Computed values

K2SnCl4·H2O (100) (Pnma, No. 62), top layer 2 Cl, then H, Sn, HO and 2 K | r2SCAN | position of filled surface states above the valence band edge: 0.15 eV | direction-averaged surface stress (tensile positive): 0.2 N/m
Sr2Cr3O8 (011) (P-1, No. 2), top layer O, then O and SrCr | r2SCAN+U | position of filled surface states above the valence band edge: 0.45 eV | direction-averaged surface stress (tensile positive): 0.6 N/m
Ba2AlSbO6 (111) (Fm-3m, No. 225), top layer a half layer of Al, then BaO3 | r2SCAN | position of filled surface states above the valence band edge: 0.51 eV | direction-averaged surface stress (tensile positive): -2.4 N/m
Sr2SnS5 (P21212), (100) surface, ending in half a plane of Sr2S2 over S | r2SCAN | position of filled surface states above the valence band edge: 0.28 eV | unoccupied surface-state position below the conduction band edge: 0.17 eV | direction-averaged surface stress (tensile positive): 0.3 N/m
Ba2CuGe2O7 (201) (P-421m, No. 113), top layer O, then O, O, O, Ge, Ge and Ba2O | r2SCAN | position of filled surface states above the valence band edge: 0.30 eV | unoccupied surface-state position below the conduction band edge: 0.38 eV | direction-averaged surface stress (tensile positive): 0.5 N/m
Na4P4O8N4H4·2H2O (10-1) (C2/c, No. 15), top layer H, then H, NaO and O | r2SCAN | position of filled surface states above the valence band edge: 0.20 eV | direction-averaged surface stress (tensile positive): 0.5 N/m
Ni2Te3O8 (100) (C2/c, No. 15), top layer a half layer of O, then a half layer of Te, a half layer of O and O | r2SCAN+U | position of filled surface states above the valence band edge: 0.18 eV | unoccupied surface-state position below the conduction band edge: 0.73 eV | direction-averaged surface stress (tensile positive): 0.3 N/m
SnP2O7 (1-10) (P-1, No. 2), top layer O, then O and PO | r2SCAN | position of filled surface states above the valence band edge: 1.26 eV | unoccupied surface-state position below the conduction band edge: 0.57 eV | direction-averaged surface stress (tensile positive): 1.3 N/m
double perovskite Ba2ZnMoO6 (110), top layer 2 O, then Ba2ZnMoO2 | r2SCAN | position of filled surface states above the valence band edge: 0.50 eV | direction-averaged surface stress (tensile positive): 0.6 N/m
Ca2FeSbO6 (P21/c), (10-1) surface, ending in 2 O over O | r2SCAN+U | position of filled surface states above the valence band edge: 0.28 eV | unoccupied surface-state position below the conduction band edge: 0.14 eV | direction-averaged surface stress (tensile positive): 2.2 N/m
BaAg4Te3 (100) (P4/mmm, No. 123), top layer a half layer of Ag2Te2, then BaAg2Te | r2SCAN+rVV10 | position of filled surface states above the valence band edge: 0.32 eV | direction-averaged surface stress (tensile positive): -0.4 N/m
InSe (100) (Pnnm, No. 58), top layer Se, then In and Se | r2SCAN+rVV10 | position of filled surface states above the valence band edge: 0.21 eV | direction-averaged surface stress (tensile positive): 0.6 N/m